Simulation summary

1. Be2Hg2STe3 in Pmm2: BLYP+D4 formation energy per atom -0.31 eV atom⁻¹
2. SrHg3Ga in I4mm: LDA (remark: doubtful: it includes the strain energy of another functional's geometry) formation energy per atom -0.42 eV atom⁻¹
3. MoPd3Se5 in R3: PBEsol formation energy per atom -0.13 eV atom⁻¹
4. HfInSb in P4/nmm: PBEsol formation energy per atom -0.26 eV atom⁻¹
5. Hf2SiB6 in P6/mmm: PBEsol formation energy per atom -0.44 eV atom⁻¹
6. Al2BiSb in I-42d: HSE06 formation energy per atom -0.16 eV atom⁻¹
7. HfNiSi4 in R-3m: r2SCAN formation energy per atom -0.35 eV atom⁻¹
8. CaLuMgO6W in Cm: r2SCAN+D3(BJ) formation energy per atom -2.94 eV atom⁻¹
9. AuCa2Sb in P4/mmm: r2SCAN formation energy per atom -0.95 eV atom⁻¹
10. Cd2MgS3 in P3m1: PET-OMAD-S (machine-learned potential) formation energy per atom -0.90 eV atom⁻¹
11. K3AgCl4 in Cmmm: r2SCAN+D4 formation energy per atom -1.83 eV atom⁻¹
12. Cd2HgSTe2 in I-4m2: PBEsol formation energy per atom -0.36 eV atom⁻¹